Computed values

Calculations on gaseous LaCl3(CO) (name: carbonyltrichlorolanthanum) with ωB97X-D3(BJ) yield a Hirshfeld charge q(La) of 0.83 e, a q_Hirshfeld per Cl atom of -0.33 e and a CO ligand charge (Hirshfeld) of 0.17 e.